1. Cu2Ga2TeSe3 [C2, monoclinic]: DD-RSH-CAM with spin-orbit coupling calculated energy by which the lowest direct gap exceeds the band gap with the DD-RSH-CAM functional 0.00 eV
2. α-Ga4GeO8: DD-RSH-CAM with spin-orbit coupling calculated energy by which the lowest direct gap exceeds the band gap with the DD-RSH-CAM functional 0.02 eV
3. MgZnS2 [I-42d]: DD-RSH-CAM with spin-orbit coupling calculated energy by which the lowest direct gap exceeds the band gap with the DD-RSH-CAM functional 0.00 eV
4. TaIrGe [F-43m]: DD-RSH-CAM with spin-orbit coupling calculated energy by which the lowest direct gap exceeds the band gap with the DD-RSH-CAM functional 0.76 eV
5. MoSeS [P-3m1, trigonal]: DD-RSH-CAM with spin-orbit coupling calculated energy by which the lowest direct gap exceeds the band gap with the DD-RSH-CAM functional 0.60 eV
6. Ti2OsIr2Ge2 (titanium osmium iridium germanide) [R3m, rhombohedral]: DD-RSH-CAM with spin-orbit coupling calculated energy by which the lowest direct gap exceeds the band gap with the DD-RSH-CAM functional 0.49 eV
7. CaC2-type BaO2: DD-RSH-CAM with spin-orbit coupling calculated energy by which the lowest direct gap exceeds the band gap with the DD-RSH-CAM functional 0.00 eV
8. CaY2Te4 (calcium yttrium telluride) [Pnma, orthorhombic]: DD-RSH-CAM with spin-orbit coupling calculated energy by which the lowest direct gap exceeds the band gap with the DD-RSH-CAM functional 0.00 eV
9. sinoite (Si2ON2): DD-RSH-CAM calculated energy by which the lowest direct gap exceeds the band gap with the DD-RSH-CAM functional 0.00 eV
10. α-Sr2V2O7 [P-1]: DD-RSH-CAM with spin-orbit coupling calculated energy by which the lowest direct gap exceeds the band gap with the DD-RSH-CAM functional 0.03 eV
11. Sr3Cd2As2S2 [R-3m, rhombohedral]: DD-RSH-CAM with spin-orbit coupling calculated energy by which the lowest direct gap exceeds the band gap with the DD-RSH-CAM functional 0.04 eV
12. Li6Ca3MgP2N8 [Pm, monoclinic]: DD-RSH-CAM calculated energy by which the lowest direct gap exceeds the band gap with the DD-RSH-CAM functional 0.46 eV
13. LiSrCdAsS [P-3m1, trigonal]: DD-RSH-CAM with spin-orbit coupling calculated energy by which the lowest direct gap exceeds the band gap with the DD-RSH-CAM functional 0.00 eV
14. kesterite-type Cu2ZnSiS4: DD-RSH-CAM with spin-orbit coupling calculated energy by which the lowest direct gap exceeds the band gap with the DD-RSH-CAM functional 0.00 eV
15. AgMg2InS4 (silver magnesium indium sulfide) [Cm, monoclinic]: DD-RSH-CAM with spin-orbit coupling calculated energy by which the lowest direct gap exceeds the band gap with the DD-RSH-CAM functional 0.01 eV
16. Li2Mg5Ga4Te12 (lithium magnesium gallium telluride) [I-4, tetragonal]: DD-RSH-CAM with spin-orbit coupling calculated energy by which the lowest direct gap exceeds the band gap with the DD-RSH-CAM functional 0.01 eV
17. NaAgScInO4 [P21/m]: DD-RSH-CAM with spin-orbit coupling calculated energy by which the lowest direct gap exceeds the band gap with the DD-RSH-CAM functional 0.04 eV
18. KTl3F4 [P4/nmm]: DD-RSH-CAM with spin-orbit coupling calculated energy by which the lowest direct gap exceeds the band gap with the DD-RSH-CAM functional 0.17 eV
19. Rb2Si4O9 [P63/m]: DD-RSH-CAM with spin-orbit coupling calculated energy by which the lowest direct gap exceeds the band gap with the DD-RSH-CAM functional 0.37 eV
20. TlAgF2 (thallium silver fluoride) [R-3m, rhombohedral]: DD-RSH-CAM with spin-orbit coupling calculated energy by which the lowest direct gap exceeds the band gap with the DD-RSH-CAM functional 0.93 eV
21. MgPdTeO6 [P4_2nm, tetragonal]: DD-RSH-CAM with spin-orbit coupling calculated energy by which the lowest direct gap exceeds the band gap with the DD-RSH-CAM functional 0.00 eV
22. tetragonal LaVO4: DD-RSH-CAM with spin-orbit coupling calculated energy by which the lowest direct gap exceeds the band gap with the DD-RSH-CAM functional 0.03 eV
23. ZnGa2GeAsP3 [Cm, monoclinic]: DD-RSH-CAM with spin-orbit coupling calculated energy by which the lowest direct gap exceeds the band gap with the DD-RSH-CAM functional 0.08 eV
24. CdCl2 (cadmium chloride) [P-3m1, trigonal]: DD-RSH-CAM with spin-orbit coupling calculated energy by which the lowest direct gap exceeds the band gap with the DD-RSH-CAM functional 0.07 eV
25. CdTe (cadmium telluride) [P6_422, hexagonal]: DD-RSH-CAM with spin-orbit coupling calculated energy by which the lowest direct gap exceeds the band gap with the DD-RSH-CAM functional 0.05 eV
26. Zn8In3Ga5O20 (zinc indium gallium oxide) [P1, triclinic]: DD-RSH-CAM with spin-orbit coupling calculated energy by which the lowest direct gap exceeds the band gap with the DD-RSH-CAM functional 0.00 eV
27. OsSbS [Pbca, orthorhombic]: DD-RSH-CAM with spin-orbit coupling calculated energy by which the lowest direct gap exceeds the band gap with the DD-RSH-CAM functional 0.00 eV
28. La3Bi5O8I8 [Cmm2]: DD-RSH-CAM with spin-orbit coupling calculated energy by which the lowest direct gap exceeds the band gap with the DD-RSH-CAM functional 0.01 eV
29. Cu3Be2B3Te8 [P-4, tetragonal]: DD-RSH-CAM with spin-orbit coupling calculated energy by which the lowest direct gap exceeds the band gap with the DD-RSH-CAM functional 0.00 eV
30. Mg2Ti3O8 (magnesium titanium oxide) [P6_3mc, hexagonal]: DD-RSH-CAM calculated energy by which the lowest direct gap exceeds the band gap with the DD-RSH-CAM functional 0.15 eV
31. KBaZrNbO6 [F-43m]: DD-RSH-CAM with spin-orbit coupling calculated energy by which the lowest direct gap exceeds the band gap with the DD-RSH-CAM functional 0.00 eV
32. KCuHfS3 (potassium copper hafnium sulfide) [Cmcm, orthorhombic]: DD-RSH-CAM with spin-orbit coupling calculated energy by which the lowest direct gap exceeds the band gap with the DD-RSH-CAM functional 0.07 eV